Simulation summary

Within HISS, LaSr2LiSe4 (space group P2/m, No. 10) (remark: without LO-TO splitting) is found to have a highest optical phonon frequency at Γ of 209 1/cm. Within PBEsol, Cd3LiNaO4 (space group Cm, No. 8) is found to have a V/N of 14.0 A^3/atom. Bi2Ba2O2Te3 (space group C2/m, No. 12) was studied in r2SCAN, where its formation enthalpy equals -1.56 eV atom⁻¹. Within r2SCAN, PdNiGe2Si2 (space group R-3m) (on the lattice of CoNiGe2Si2) is found to have a lowest optical-branch frequency at the BZ center (negative for an imaginary mode) of 58.63 1/cm. Al4AgMg (space group C2/m, No. 12) ((001) in-plane biaxial strain of +2.4%, no out-of-plane cell relaxation) was studied in r2SCAN (remark: without LO-TO splitting), where its highest optical phonon frequency at Γ equals 293 1/cm. chalcopyrite silver aluminium telluride (under uniaxial strain of -1.6% in the [110] direction) was studied in r²SCAN+SOC, where its calculated E_g (direct) equals 1.538 eV. As measured, unstrained AgAlTe2 (I-42d) has a band gap of 2.27 eV. Within PBEsol, Al3Co2Sr (space group P6/mmm, No. 191) is found to have a Voigt–Reuss–Hill shear modulus of 54.19 GPa, a Young's modulus (Voigt–Reuss–Hill average) of 137.7 GPa, an elastic stiffness constant C11 of 160.0 GPa, an elastic stiffness constant C12 of 44.46 GPa, an elastic stiffness constant C13 of 81.71 GPa and an elastic stiffness constant C33 of 176.0 GPa. Within r2SCAN, BaTiN2 (space group P4/nmm) (remark: doubtful) is found to have a m_e* of 0.31 mₑ. Fe3Pt (space group R-3m, No. 166) was studied in HSE06, where its magnetic moment per atom equals 2.33 μB/atom. Experiment gives Fe3Pt (Cu3Au (L1_2) type, ordered, Pm-3m) a saturation moment per atom of 2.2 μB (extrapolated to 0 K, magnetization). ZnCd3Se3Te (space group Pm, No. 6) ((010) in-plane biaxial strain of -2.4%, no out-of-plane cell relaxation) was studied in Stillinger-Weber (force field), where its E_strain equals 13.59 meV/atom and its avg. in-plane stress (+ = tension) equals -3.388 GPa. Within LDA, Cu (copper) (space group Fm-3m, No. 225) ((110) plane strained biaxially by +0.5%) is found to have a DOS within ~0.2 eV of E_F of 0.287 states/eV per atom, an average electron speed at the Fermi level of 11.19 10⁵ m/s, a Drude plasma energy ħω_p averaged over directions of 9.291 eV, an orientation-averaged ρλ product of 6.401 10⁻¹⁶ Ω m², an E_strain of 0.452 meV/atom and an avg. in-plane stress (+ = tension) of 1.540 GPa. Measurements on unstrained Cu (Fm-3m) find a plasma energy of 9.3 eV (optical constants). Within PBEsol, B2AsP (space group P-4m2, No. 115) is found to have a V/N of 12.6 A^3/atom. TiCaN2 (space group Pmmn, No. 59) was studied in PBEsol, where its formation enthalpy equals -1.56 eV atom⁻¹. TiTaSb (space group I4/mmm) (+1.8% shear strain between [001] and [110]) was studied in r2SCAN (remark: without LO-TO splitting), where its highest optical phonon frequency at Γ equals 246 1/cm. WGa2Ba3O9 (space group P-3m1, No. 164) was studied in PBEsol (remark: doubtful), where its directionally averaged hole effective mass (harmonic mean) equals 1.236 mₑ. Within PBEsol, Ti2V2GeSi (space group P4mm) is found to have a calculated E_gap of 0.00 eV. Cs2SCl4IBr (space group I4mm, No. 107) was studied in LDA (remark: doubtful: it relaxed to a cell whose proportions differ from the given one's by over 8%), where its formation enthalpy equals -1.46 eV atom⁻¹. Within HSE06, AlIn2ScN4 (space group Cmmm, No. 65) is found to have a calculated E_g (direct) of 2.224 eV. enargite-type copper thiophosphate ((001) plane strained biaxially by +1.6%) was studied in HSE06, where its calculated E_gap equals 2.24 eV. Within SevenNet-l3i5 (machine-learned potential), ordered Cd0.25Mg0.75Te (space group R3m, No. 160) is found to have a V/N of 35.1 A^3/atom. Within HSE06, ZnBeS2 (space group Pmn21, No. 31) is found to have a formation enthalpy of -1.06 eV atom⁻¹. Within r2SCAN, AlSiCN (space group P3m1, No. 156) ((0001) plane strained biaxially by +2.4%) is found to have a lowest optical-branch frequency at the BZ center (negative for an imaginary mode) of 260.3 1/cm, a mean high-frequency relative permittivity of 5.436, an isotropically averaged refractive index n(λ → ∞) of 2.332 and a Δn (n_e − n_o) of -0.033. Rh4TiHf3As4 (space group P-43m, No. 215) was studied in DD-r²SCANH, where its calculated E_g (direct) equals 1.356 eV. Within PBEsol, AlSrSi (space group P4/nmm, No. 129) (using the CaAlSi cell parameters) is found to have a basal-plane resistivity due to electron-phonon scattering at 300 K of 24.57 uOhm cm, a phonon resistivity ρ_ph parallel to c at T = 300 K of 51.16 uOhm cm, an electron-phonon coupling parameter of 0.438 and an electronic MFP λ_e (T = 300 K) of 5.147 nm. Rh3MgIn2 (space group P-3m1) was studied in WC (remark: doubtful: it includes the strain energy of another functional's geometry), where its excess enthalpy over a mechanical mixture of Pm-3m RhIn and Pm-3m RhMg equals -103.5 meV/atom. BiNO2F6 (space group Cmmm, No. 65) (at 1.5 GPa) was studied in HSEsol, where its calculated E_gap equals 5.18 eV. Fr4Na4Te3Se (space group I4mm) (+3% uniaxial strain along [110]) was studied in PET-MAD-S 1.6 (machine-learned potential) (remark: without LO-TO splitting), where its highest optical phonon frequency at Γ equals 183 1/cm. Within PBEsol, NiPd2Ta (space group P4/mmm, No. 123) ((001) in-plane biaxial strain of -3.6%, no out-of-plane cell relaxation) is found to have a magnetic moment per atom of 0.00 μB/atom. Within HSE06, D019 lanthanum trialuminide (remark: doubtful) is found to have a DOS within ~0.2 eV of E_F of 0.281 states/eV per atom. Within r2SCAN, V2MnRu3 (space group P4/mmm) (remark: not the ground state) is found to have a DOS within ~0.4 eV of E_F of 0.674 states/eV per atom, a DOS spin polarization near E_F of 20.81 % and a maximum local spin moment of 3.977 μB. Within r²SCAN+D4, Ga2SeTeS (space group Cc, No. 9) is found to have a mean high-frequency relative permittivity of 7.133 and an isotropically averaged refractive index n(λ → ∞) of 2.671. Within HSE06, In2Pb2O5 (space group P4/mmm, No. 123) (using the Ba2In2O5 cell parameters) is found to have a mean NN distance of 2.274 Å and an average distance from the Pb site to its first coordination shell of 2.975 Å.